Relaxed structures from a DFT study of these cases:
- a layer of atomic N on the ferromagnetic Co(0001) surface; 10.5 N atoms/nm²
- subsurface interstitial N under the ferromagnetic Co(0001) surface
- inward diffusion of N at the ferromagnetic Co(0001) surface
- outward diffusion of N at the ferromagnetic Co(0001) surface
- the transition state for diffusion of N into the ferromagnetic Co(0001) surface

They can include metastable forms, forms that only their symmetry keeps from distorting, and reference structures, such as a clean host or a free molecule. Many lattices were held, and may come from another functional. Learned potentials proposed many of the starting structures, and made any amorphous part.

A slab (54 Co and 5 N atoms, net moment 76.5 μB), relaxed in rev-vdW-DF2 with the first 18 atoms held:
59
Lattice="7.4199 0 0 -3.7099 6.4258 0 0 0 23.5" pbc="T T F"
Co 0 1.428 5.5
Co 2.473 1.428 5.5
Co 4.947 1.428 5.5
Co -1.237 3.57 5.5
Co 1.237 3.57 5.5
Co 3.71 3.57 5.5
Co -2.473 5.712 5.5
Co 0 5.712 5.5
Co 2.473 5.712 5.5
Co 1.237 0.714 7.497
Co 3.71 0.714 7.497
Co 6.183 0.714 7.497
Co 0 2.856 7.497
Co 2.473 2.856 7.497
Co 4.947 2.856 7.497
Co -1.237 4.998 7.497
Co 1.237 4.998 7.497
Co 3.71 4.998 7.497
Co 0.001 1.43 9.514
Co 2.473 1.428 9.507
Co 4.947 1.431 9.512
Co -1.234 3.569 9.512
Co 1.235 3.569 9.514
Co 3.713 3.569 9.512
Co -2.471 5.709 9.512
Co -0.002 5.71 9.513
Co 2.473 5.712 9.51
Co 1.233 0.71 11.498
Co 3.713 0.713 11.502
Co 6.185 0.716 11.507
Co -0.001 2.857 11.514
Co 2.476 2.861 11.499
Co 4.957 2.863 11.515
Co -1.238 4.986 11.515
Co 1.236 4.996 11.507
Co 3.695 5.007 11.505
Co -0.009 1.427 13.498
Co 2.477 1.427 13.463
Co 4.947 1.439 13.477
Co 1.233 3.579 13.498
Co 3.728 3.582 13.485
Co -2.474 5.691 13.485
Co -0.009 5.707 13.478
Co 2.431 5.737 13.51
Co -1.199 3.549 13.592
Co 1.319 0.667 15.416
Co 2.556 2.81 15.416
Co 3.687 0.729 15.543
Co 3.67 5.022 15.481
Co 6.178 0.706 15.614
Co 4.943 2.907 15.64
Co -1.281 4.978 15.64
Co 1.242 5.009 15.614
Co 0.112 2.793 15.686
N 0.151 1.231 16.541
N 1.484 3.539 16.541
N 4.913 1.468 16.582
N 4.807 4.365 16.618
N -0.05 5.723 16.582

A slab (54 Co and 5 N atoms, net moment 76.7 μB), relaxed in rev-vdW-DF2 with the first 18 atoms held:
59
Lattice="7.4199 0 0 -3.7099 6.4258 0 0 0 23.5" pbc="T T F"
Co 0 1.428 5.5
Co 2.473 1.428 5.5
Co 4.947 1.428 5.5
Co -1.237 3.57 5.5
Co 1.237 3.57 5.5
Co 3.71 3.57 5.5
Co -2.473 5.712 5.5
Co 0 5.712 5.5
Co 2.473 5.712 5.5
Co 1.237 0.714 7.497
Co 3.71 0.714 7.497
Co 6.183 0.714 7.497
Co 0 2.856 7.497
Co 2.473 2.856 7.497
Co 4.947 2.856 7.497
Co -1.237 4.998 7.497
Co 1.237 4.998 7.497
Co 3.71 4.998 7.497
Co -0.001 1.427 9.51
Co 2.472 1.431 9.511
Co 4.948 1.428 9.515
Co -1.237 3.565 9.511
Co 1.237 3.566 9.512
Co 3.709 3.568 9.51
Co -2.476 5.712 9.512
Co 0.003 5.711 9.508
Co 2.473 5.71 9.512
Co 1.236 0.717 11.508
Co 3.705 0.717 11.5
Co 6.188 0.711 11.504
Co 0.001 2.859 11.515
Co 2.481 2.869 11.519
Co 4.94 2.859 11.515
Co -1.241 4.99 11.495
Co 1.236 4.995 11.506
Co 3.707 4.991 11.511
Co -2.474 5.707 13.449
Co -0.001 1.429 13.522
Co 4.948 1.436 13.484
Co 2.471 1.453 13.492
Co -1.243 3.564 13.486
Co 1.236 3.56 13.527
Co -0.021 5.703 13.453
Co 2.479 5.7 13.499
Co 3.735 3.569 13.57
Co 3.679 0.647 15.411
Co 6.184 0.675 15.469
Co 1.202 5.018 15.474
Co 1.285 0.758 15.557
Co 0.045 2.814 15.634
Co -1.2 4.992 15.55
Co 3.719 5.03 15.641
Co 4.962 2.797 15.666
Co 2.488 2.929 15.721
N 4.882 1.232 16.502
N -1.184 3.569 16.589
N 2.388 4.48 16.62
N -2.43 5.771 16.556
N 1.268 2.097 16.667

A slab (54 Co and 5 N atoms, net moment 75.9 μB), relaxed in rev-vdW-DF2 with the first 18 atoms held:
59
Lattice="7.4199 0 0 -3.7099 6.4258 0 0 0 23.5" pbc="T T F"
Co 0 1.428 5.5
Co 2.473 1.428 5.5
Co 4.947 1.428 5.5
Co -1.237 3.57 5.5
Co 1.237 3.57 5.5
Co 3.71 3.57 5.5
Co -2.473 5.712 5.5
Co 0 5.712 5.5
Co 2.473 5.712 5.5
Co 1.237 0.714 7.497
Co 3.71 0.714 7.497
Co 6.183 0.714 7.497
Co 0 2.856 7.497
Co 2.473 2.856 7.497
Co 4.947 2.856 7.497
Co -1.237 4.998 7.497
Co 1.237 4.998 7.497
Co 3.71 4.998 7.497
Co -0.001 1.428 9.512
Co 2.477 1.43 9.515
Co 4.947 1.433 9.511
Co -1.236 3.567 9.509
Co 1.24 3.571 9.506
Co 3.712 3.569 9.511
Co -2.478 5.707 9.509
Co 0.005 5.715 9.508
Co 2.472 5.708 9.512
Co 1.245 0.712 11.501
Co 3.727 0.713 11.513
Co 6.17 0.701 11.488
Co 0.013 2.864 11.503
Co 2.473 2.867 11.507
Co 4.946 2.866 11.518
Co -1.219 5.004 11.477
Co 1.232 4.994 11.53
Co 3.692 4.992 11.528
Co -0.048 1.42 13.417
Co 2.51 1.444 13.44
Co -2.463 5.644 13.435
Co 4.968 1.468 13.531
Co -1.223 3.597 13.47
Co 0 5.73 13.505
Co 2.435 5.715 13.542
Co 3.711 3.55 13.58
Co 1.261 3.576 13.57
Co 1.151 0.639 15.245
Co -0.025 2.712 15.389
Co 3.812 0.734 15.557
Co 5.056 3.178 15.635
Co 3.317 4.84 15.624
Co 6.285 0.644 15.666
Co 2.336 2.63 15.739
Co 0.703 4.905 15.747
N -0.873 4.101 16.235
N 5.065 1.614 16.408
N 2.398 0.988 16.556
N 2.04 4.134 16.566
N -3.472 6.167 16.569
Co -1.696 5.585 16.74

A slab (54 Co and 5 N atoms, net moment 76.1 μB), relaxed in rev-vdW-DF2 with the first 18 atoms held:
59
Lattice="7.4199 0 0 -3.7099 6.4258 0 0 0 23.5" pbc="T T F"
Co 0 1.428 5.5
Co 2.473 1.428 5.5
Co 4.947 1.428 5.5
Co -1.237 3.57 5.5
Co 1.237 3.57 5.5
Co 3.71 3.57 5.5
Co -2.473 5.712 5.5
Co 0 5.712 5.5
Co 2.473 5.712 5.5
Co 1.237 0.714 7.497
Co 3.71 0.714 7.497
Co 6.183 0.714 7.497
Co 0 2.856 7.497
Co 2.473 2.856 7.497
Co 4.947 2.856 7.497
Co -1.237 4.998 7.497
Co 1.237 4.998 7.497
Co 3.71 4.998 7.497
Co -0.001 1.429 9.512
Co 2.475 1.428 9.512
Co 4.947 1.428 9.512
Co -1.238 3.57 9.514
Co 1.238 3.571 9.518
Co 3.71 3.571 9.508
Co -2.473 5.71 9.515
Co 0.002 5.71 9.517
Co 2.471 5.708 9.513
Co 1.234 0.712 11.501
Co 3.713 0.705 11.503
Co 6.187 0.703 11.49
Co 0 2.861 11.505
Co 2.472 2.865 11.507
Co 4.947 2.859 11.5
Co -1.238 4.998 11.511
Co 1.231 5.006 11.521
Co 3.706 5.008 11.497
Co -0.015 1.421 13.475
Co 2.45 1.41 13.476
Co 4.987 1.407 13.47
Co -1.239 3.592 13.503
Co 1.215 3.588 13.511
Co 3.728 3.632 13.507
Co -2.481 5.713 13.5
Co -0.024 5.684 13.534
Co 2.48 5.697 13.556
N 3.732 2.171 14.64
Co 6.253 0.635 15.523
Co 1.208 0.775 15.482
Co 0.028 2.791 15.456
Co 3.712 0.607 15.626
Co 2.37 2.862 15.634
Co 1.216 4.973 15.569
Co -1.248 4.987 15.67
Co 3.678 4.975 15.781
Co 4.982 2.637 16.001
N -1.036 3.523 16.609
N -2.477 5.88 16.592
N 5.045 0.973 16.727
N 2.371 4.248 16.701

A slab (54 Co and 5 N atoms, net moment 76.7 μB), relaxed in rev-vdW-DF2 with the first 18 atoms held:
59
Lattice="7.4199 0 0 -3.7099 6.4258 0 0 0 23.5" pbc="T T F"
Co 0 1.428 5.5
Co 2.473 1.428 5.5
Co 4.947 1.428 5.5
Co -1.237 3.57 5.5
Co 1.237 3.57 5.5
Co 3.71 3.57 5.5
Co -2.473 5.712 5.5
Co 0 5.712 5.5
Co 2.473 5.712 5.5
Co 1.237 0.714 7.497
Co 3.71 0.714 7.497
Co 6.183 0.714 7.497
Co 0 2.856 7.497
Co 2.473 2.856 7.497
Co 4.947 2.856 7.497
Co -1.237 4.998 7.497
Co 1.237 4.998 7.497
Co 3.71 4.998 7.497
Co -0.002 1.429 9.513
Co 2.477 1.426 9.511
Co 4.947 1.425 9.512
Co -1.234 3.572 9.511
Co 1.236 3.571 9.521
Co 3.708 3.571 9.51
Co -2.471 5.71 9.515
Co 0.004 5.708 9.519
Co 2.47 5.71 9.518
Co 1.233 0.713 11.495
Co 3.707 0.704 11.505
Co 6.185 0.708 11.506
Co -0.001 2.857 11.517
Co 2.466 2.853 11.502
Co 4.945 2.856 11.472
Co -1.239 5.003 11.513
Co 1.234 5.006 11.523
Co 3.708 5.012 11.501
Co 0.009 1.415 13.49
Co 2.468 1.406 13.464
Co 4.94 1.375 13.499
Co -1.208 3.609 13.515
Co 1.234 3.566 13.528
Co 3.651 3.616 13.47
Co -2.473 5.733 13.486
Co -0.016 5.696 13.565
Co 2.478 5.704 13.56
N 4.896 2.873 14.487
Co 3.708 0.673 15.545
Co 6.26 0.658 15.532
Co 1.279 0.805 15.461
Co 0.116 2.808 15.51
Co 2.487 2.811 15.531
Co 1.282 4.971 15.583
Co -1.181 5.012 15.751
Co 3.732 5.007 15.752
Co 5.098 2.743 16.239
N 2.477 4.165 16.64
N -2.449 5.924 16.596
N 4.988 1.002 16.697
N -0.817 3.602 16.744

A slab (54 Co and 5 N atoms, net moment 77 μB), relaxed in rev-vdW-DF2 with the first 18 atoms held:
59
Lattice="7.4199 0 0 -3.7099 6.4258 0 0 0 23.5" pbc="T T F"
Co 0 1.428 5.5
Co 2.473 1.428 5.5
Co 4.947 1.428 5.5
Co -1.237 3.57 5.5
Co 1.237 3.57 5.5
Co 3.71 3.57 5.5
Co -2.473 5.712 5.5
Co 0 5.712 5.5
Co 2.473 5.712 5.5
Co 1.237 0.714 7.497
Co 3.71 0.714 7.497
Co 6.183 0.714 7.497
Co 0 2.856 7.497
Co 2.473 2.856 7.497
Co 4.947 2.856 7.497
Co -1.237 4.998 7.497
Co 1.237 4.998 7.497
Co 3.71 4.998 7.497
Co -0.004 1.427 9.523
Co 2.458 1.431 9.506
Co 4.959 1.438 9.514
Co -1.237 3.566 9.516
Co 1.229 3.556 9.507
Co 3.713 3.572 9.522
Co -2.477 5.713 9.516
Co 0.002 5.711 9.502
Co 2.487 5.714 9.515
Co 3.705 0.756 11.438
Co 1.27 4.974 11.446
Co 1.214 0.702 11.532
Co 6.171 0.701 11.529
Co -0.017 2.849 11.537
Co 2.486 2.87 11.5
Co 4.949 2.872 11.542
Co -1.246 4.994 11.483
Co 3.725 4.991 11.55
Co 0.102 5.768 13.274
Co 2.435 1.455 13.423
Co -0.056 1.41 13.55
Co 4.92 1.453 13.512
Co 1.228 3.517 13.476
Co 2.487 5.655 13.544
Co -1.244 3.599 13.601
Co 3.712 3.554 13.643
Co -2.446 5.707 13.6
N -0.786 5.177 14.738
Co 3.341 0.478 15.4
Co 6.019 0.568 15.497
Co 2.244 2.668 15.516
Co 0.944 4.878 15.478
Co 0.989 0.697 15.611
Co -0.186 2.726 15.643
Co 4.722 2.574 15.796
Co 3.319 4.858 15.805
Co -1.734 4.81 16.22
N 4.61 0.933 16.483
N 1.999 4.02 16.614
N -1.39 3.198 16.827
N -3.056 5.885 16.785

A slab (54 Co and 5 N atoms, net moment 76.2 μB), relaxed in rev-vdW-DF2 with the first 18 atoms held:
59
Lattice="7.4199 0 0 -3.7099 6.4258 0 0 0 23.5" pbc="T T F"
Co 0 1.428 5.5
Co 2.473 1.428 5.5
Co 4.947 1.428 5.5
Co -1.237 3.57 5.5
Co 1.237 3.57 5.5
Co 3.71 3.57 5.5
Co -2.473 5.712 5.5
Co 0 5.712 5.5
Co 2.473 5.712 5.5
Co 1.237 0.714 7.497
Co 3.71 0.714 7.497
Co 6.183 0.714 7.497
Co 0 2.856 7.497
Co 2.473 2.856 7.497
Co 4.947 2.856 7.497
Co -1.237 4.998 7.497
Co 1.237 4.998 7.497
Co 3.71 4.998 7.497
Co -0.005 1.428 9.515
Co 2.471 1.429 9.51
Co 4.949 1.43 9.515
Co -1.239 3.568 9.514
Co 1.237 3.57 9.511
Co 3.711 3.57 9.515
Co -2.475 5.709 9.514
Co 0.002 5.712 9.509
Co 2.474 5.711 9.517
Co 1.229 0.707 11.503
Co 3.711 0.72 11.481
Co 6.181 0.705 11.513
Co 0.001 2.855 11.505
Co 2.482 2.859 11.5
Co 4.939 2.854 11.511
Co -1.24 5.004 11.499
Co 1.249 5.007 11.506
Co 3.709 5 11.513
Co 2.468 1.424 13.446
Co -0.016 1.417 13.483
Co 4.931 1.424 13.52
Co -1.269 3.569 13.487
Co 1.273 3.554 13.495
Co 3.715 3.575 13.549
Co -2.488 5.71 13.504
Co -0.003 5.746 13.473
Co 2.512 5.708 13.568
N 0.042 4.347 14.666
Co 3.619 0.683 15.529
Co 6.157 0.708 15.531
Co 1.21 0.766 15.463
Co 2.46 2.742 15.538
Co 4.828 2.712 15.549
Co -0.02 2.749 15.61
Co 3.695 4.963 15.737
Co -1.317 4.769 15.91
Co 1.306 5.013 15.865
N 4.873 0.191 16.634
N -2.49 5.895 16.595
N -1.36 3.141 16.701
N 2.55 4.029 16.697

A slab (54 Co and 5 N atoms, net moment 77.2 μB), relaxed in rev-vdW-DF2 with the first 18 atoms held:
59
Lattice="7.4199 0 0 -3.7099 6.4258 0 0 0 23.5" pbc="T T F"
Co 0 1.428 5.5
Co 2.473 1.428 5.5
Co 4.947 1.428 5.5
Co -1.237 3.57 5.5
Co 1.237 3.57 5.5
Co 3.71 3.57 5.5
Co -2.473 5.712 5.5
Co 0 5.712 5.5
Co 2.473 5.712 5.5
Co 1.237 0.714 7.497
Co 3.71 0.714 7.497
Co 6.183 0.714 7.497
Co 0 2.856 7.497
Co 2.473 2.856 7.497
Co 4.947 2.856 7.497
Co -1.237 4.998 7.497
Co 1.237 4.998 7.497
Co 3.71 4.998 7.497
Co -0.002 1.429 9.517
Co 2.476 1.43 9.516
Co 4.946 1.419 9.513
Co -1.23 3.564 9.509
Co 1.238 3.57 9.518
Co 3.704 3.566 9.507
Co -2.475 5.72 9.508
Co 0.009 5.714 9.514
Co 2.465 5.713 9.514
Co 1.235 0.743 11.506
Co 3.717 0.705 11.521
Co 6.174 0.704 11.516
Co 0.027 2.85 11.516
Co 4.946 2.792 11.484
Co 2.458 2.852 11.52
Co -1.186 5.025 11.481
Co 1.233 5.01 11.531
Co 3.646 5.026 11.493
N 4.934 4.282 12.589
Co -0.006 1.438 13.521
Co 2.476 1.439 13.495
Co 4.948 1.4 13.55
Co -1.164 3.536 13.603
Co 1.253 3.572 13.554
Co 0.01 5.716 13.569
Co 2.45 5.716 13.592
Co -2.476 5.812 13.574
Co 3.682 3.519 13.687
Co 3.653 0.7 15.504
Co 6.225 0.699 15.529
Co 1.241 0.84 15.511
Co 0.074 2.831 15.527
Co 2.445 2.838 15.596
Co 1.227 5.007 15.605
Co -1.253 5.05 15.718
Co 5.01 2.805 15.769
Co 3.666 5.009 15.783
N 4.92 1.225 16.572
N -1.041 3.567 16.628
N -2.516 5.937 16.614
N 2.394 4.205 16.689

A slab (54 Co and 5 N atoms, net moment 76.8 μB), relaxed in rev-vdW-DF2 with the first 18 atoms held:
59
Lattice="7.4199 0 0 -3.7099 6.4258 0 0 0 23.5" pbc="T T F"
Co 0 1.428 5.5
Co 2.473 1.428 5.5
Co 4.947 1.428 5.5
Co -1.237 3.57 5.5
Co 1.237 3.57 5.5
Co 3.71 3.57 5.5
Co -2.473 5.712 5.5
Co 0 5.712 5.5
Co 2.473 5.712 5.5
Co 1.237 0.714 7.497
Co 3.71 0.714 7.497
Co 6.183 0.714 7.497
Co 0 2.856 7.497
Co 2.473 2.856 7.497
Co 4.947 2.856 7.497
Co -1.237 4.998 7.497
Co 1.237 4.998 7.497
Co 3.71 4.998 7.497
Co -0.002 1.429 9.526
Co 2.476 1.411 9.504
Co 4.947 1.418 9.521
Co -1.229 3.575 9.516
Co 1.221 3.58 9.505
Co 3.709 3.569 9.471
Co -2.462 5.714 9.514
Co 0.004 5.711 9.521
Co 2.463 5.717 9.516
Co 2.387 2.809 11.431
Co 1.242 0.706 11.533
Co 3.715 0.688 11.54
Co 6.177 0.704 11.539
Co 5.003 2.823 11.47
Co -0.002 2.868 11.544
Co -1.216 5.009 11.536
Co 1.216 5.017 11.547
Co 3.707 5.073 11.461
N 3.662 3.559 12.372
Co 0.002 1.431 13.515
Co 2.491 1.458 13.534
Co -2.456 5.73 13.547
Co 4.981 1.425 13.574
Co -1.2 3.58 13.562
Co 1.28 3.569 13.587
Co -0.004 5.706 13.575
Co 2.506 5.702 13.616
Co 3.855 3.577 14.089
Co 3.663 0.699 15.526
Co 6.231 0.693 15.543
Co 1.244 0.818 15.509
Co 0.076 2.825 15.505
Co 1.232 5.002 15.617
Co -1.249 5.044 15.715
Co 2.425 2.821 15.759
Co 5.071 2.778 15.955
Co 3.669 5.026 15.95
N 4.928 1.158 16.633
N -0.958 3.594 16.671
N -2.451 5.956 16.668
N 2.339 4.248 16.787

A slab (54 Co and 5 N atoms, net moment 76.9 μB), relaxed in rev-vdW-DF2 with the first 18 atoms held:
59
Lattice="7.4199 0 0 -3.7099 6.4258 0 0 0 23.5" pbc="T T F"
Co 0 1.428 5.5
Co 2.473 1.428 5.5
Co 4.947 1.428 5.5
Co -1.237 3.57 5.5
Co 1.237 3.57 5.5
Co 3.71 3.57 5.5
Co -2.473 5.712 5.5
Co 0 5.712 5.5
Co 2.473 5.712 5.5
Co 1.237 0.714 7.497
Co 3.71 0.714 7.497
Co 6.183 0.714 7.497
Co 0 2.856 7.497
Co 2.473 2.856 7.497
Co 4.947 2.856 7.497
Co -1.237 4.998 7.497
Co 1.237 4.998 7.497
Co 3.71 4.998 7.497
Co -0.004 1.429 9.513
Co 2.474 1.42 9.509
Co 4.946 1.43 9.519
Co -1.239 3.568 9.516
Co 1.228 3.566 9.511
Co 3.718 3.566 9.506
Co -2.465 5.718 9.51
Co -0.003 5.714 9.514
Co 2.473 5.72 9.509
Co 1.235 0.713 11.518
Co 3.705 0.702 11.52
Co 6.176 0.736 11.509
Co -0.027 2.846 11.514
Co 2.48 2.796 11.482
Co 4.965 2.842 11.523
Co -1.238 5.004 11.519
Co 1.191 5.026 11.496
Co 3.768 5.029 11.483
N 2.516 4.277 12.591
Co -0.034 1.438 13.525
Co 2.467 1.404 13.507
Co 4.932 1.438 13.536
Co -1.261 3.579 13.53
Co -2.463 5.728 13.531
Co 1.16 3.538 13.587
Co -0.061 5.715 13.562
Co 2.457 5.788 13.626
Co 3.788 3.537 13.697
Co 3.643 0.699 15.503
Co 1.228 0.825 15.49
Co 0.054 2.822 15.526
Co 6.213 0.712 15.561
Co 2.443 2.832 15.603
Co 1.2 5.006 15.61
Co -1.273 5.054 15.681
Co 5.001 2.814 15.774
Co 3.648 5.011 15.781
N 4.889 1.238 16.579
N -1.056 3.588 16.609
N -2.526 5.931 16.606
N 2.368 4.214 16.683

A slab (54 Co and 5 N atoms, net moment 76.5 μB), relaxed in rev-vdW-DF2 with the first 18 atoms held:
59
Lattice="7.4199 0 0 -3.7099 6.4258 0 0 0 23.5" pbc="T T F"
Co 0 1.428 5.5
Co 2.473 1.428 5.5
Co 4.947 1.428 5.5
Co -1.237 3.57 5.5
Co 1.237 3.57 5.5
Co 3.71 3.57 5.5
Co -2.473 5.712 5.5
Co 0 5.712 5.5
Co 2.473 5.712 5.5
Co 1.237 0.714 7.497
Co 3.71 0.714 7.497
Co 6.183 0.714 7.497
Co 0 2.856 7.497
Co 2.473 2.856 7.497
Co 4.947 2.856 7.497
Co -1.237 4.998 7.497
Co 1.237 4.998 7.497
Co 3.71 4.998 7.497
Co -0.006 1.43 9.509
Co 2.473 1.431 9.501
Co 4.952 1.433 9.516
Co -1.237 3.57 9.52
Co 1.232 3.57 9.511
Co 3.718 3.574 9.509
Co -2.472 5.705 9.511
Co 0 5.705 9.511
Co 2.476 5.709 9.516
Co 1.22 0.699 11.472
Co 3.721 0.701 11.477
Co 6.173 0.707 11.518
Co -0.007 2.856 11.512
Co 2.484 2.888 11.474
Co 4.943 2.854 11.521
Co -1.243 4.992 11.526
Co 1.227 5.006 11.515
Co 3.709 4.996 11.534
Co 2.472 1.434 13.306
Co -0.021 1.393 13.482
Co 4.942 1.417 13.513
Co -1.246 3.577 13.536
Co 1.243 3.584 13.482
Co -2.495 5.703 13.527
Co -0.014 5.695 13.512
Co 2.467 5.681 13.55
Co 3.766 3.592 13.576
N 2.461 1.276 15.051
Co 0.097 2.772 15.426
Co 6.224 0.658 15.491
Co 2.514 2.941 15.543
Co 1.241 4.924 15.555
Co 3.861 0.52 15.718
Co -1.232 4.996 15.734
Co 1.053 0.606 15.777
Co 5.061 2.771 15.762
Co 3.67 4.944 15.81
N -0.946 3.499 16.575
N 5.105 1.242 16.685
N 2.341 4.237 16.736
N -2.504 5.656 16.817

A slab (54 Co and 5 N atoms, net moment 75.7 μB), relaxed in rev-vdW-DF2 with the first 18 atoms held:
59
Lattice="7.4199 0 0 -3.7099 6.4258 0 0 0 23.5" pbc="T T F"
Co 0 1.428 5.5
Co 2.473 1.428 5.5
Co 4.947 1.428 5.5
Co -1.237 3.57 5.5
Co 1.237 3.57 5.5
Co 3.71 3.57 5.5
Co -2.473 5.712 5.5
Co 0 5.712 5.5
Co 2.473 5.712 5.5
Co 1.237 0.714 7.497
Co 3.71 0.714 7.497
Co 6.183 0.714 7.497
Co 0 2.856 7.497
Co 2.473 2.856 7.497
Co 4.947 2.856 7.497
Co -1.237 4.998 7.497
Co 1.237 4.998 7.497
Co 3.71 4.998 7.497
Co -0.005 1.432 9.51
Co 2.474 1.427 9.508
Co 4.95 1.434 9.517
Co -1.238 3.568 9.523
Co 1.236 3.572 9.512
Co 3.713 3.573 9.511
Co -2.477 5.708 9.519
Co 0.002 5.708 9.512
Co 2.474 5.713 9.52
Co 1.22 0.708 11.486
Co 3.726 0.705 11.485
Co 6.181 0.71 11.501
Co -0.002 2.86 11.512
Co 2.483 2.867 11.477
Co 4.944 2.858 11.524
Co -1.239 5 11.512
Co 1.239 5.014 11.509
Co 3.701 4.998 11.528
Co 2.483 1.348 13.414
Co -0.026 1.431 13.497
Co 4.968 1.428 13.504
Co -1.237 3.587 13.519
Co 1.219 3.616 13.5
Co -2.484 5.723 13.495
Co -0.013 5.702 13.511
Co 3.793 3.614 13.583
Co 2.478 5.736 13.562
N 2.48 2.774 14.458
Co 3.688 0.695 15.485
Co 6.221 0.738 15.51
Co 1.264 0.864 15.497
Co 0.062 2.871 15.503
Co 1.193 5.045 15.58
Co -1.253 5.086 15.64
Co 5.022 2.864 15.749
Co 3.671 5.03 15.771
Co 2.44 2.848 16.175
N 4.919 1.298 16.557
N -1.042 3.623 16.598
N -2.51 5.964 16.575
N 2.343 4.486 16.793

A slab (54 Co and 5 N atoms, net moment 77.5 μB), relaxed in rev-vdW-DF2 with the first 18 atoms held:
59
Lattice="7.4199 0 0 -3.7099 6.4258 0 0 0 23.5" pbc="T T F"
Co 0 1.428 5.5
Co 2.473 1.428 5.5
Co 4.947 1.428 5.5
Co -1.237 3.57 5.5
Co 1.237 3.57 5.5
Co 3.71 3.57 5.5
Co -2.473 5.712 5.5
Co 0 5.712 5.5
Co 2.473 5.712 5.5
Co 1.237 0.714 7.497
Co 3.71 0.714 7.497
Co 6.183 0.714 7.497
Co 0 2.856 7.497
Co 2.473 2.856 7.497
Co 4.947 2.856 7.497
Co -1.237 4.998 7.497
Co 1.237 4.998 7.497
Co 3.71 4.998 7.497
Co 0.003 1.431 9.521
Co 2.479 1.378 9.457
Co -1.259 3.567 9.545
Co 1.195 3.6 9.455
Co 3.709 3.57 9.495
Co -2.488 5.692 9.549
Co -0.001 5.708 9.515
Co 4.96 1.436 9.553
Co 2.487 5.715 9.554
Co 2.318 2.771 11.281
Co 1.247 0.684 11.517
Co 3.748 0.689 11.493
Co 6.214 0.723 11.545
Co -0.021 2.884 11.516
Co -1.21 5.014 11.538
Co 1.236 5.04 11.506
Co 4.922 2.869 11.609
Co 3.703 4.966 11.63
N 3.272 3.274 12.644
Co 0.198 1.554 13.524
Co 2.727 1.596 13.483
Co 1.539 3.723 13.538
Co 5.193 1.521 13.609
Co -0.962 3.693 13.559
Co 0.174 5.823 13.569
Co -2.257 5.888 13.551
Co 2.671 5.878 13.653
Co 4.187 3.818 14.019
Co 3.897 0.836 15.516
Co 1.502 0.983 15.488
Co 0.331 2.978 15.482
Co 6.487 0.843 15.594
Co 1.454 5.132 15.607
Co 2.703 2.988 15.715
Co -1.035 5.182 15.707
Co 5.308 2.921 15.938
Co 3.897 5.186 15.934
N 5.149 1.303 16.634
N -0.715 3.733 16.647
N -2.222 6.122 16.648
N 2.58 4.382 16.772
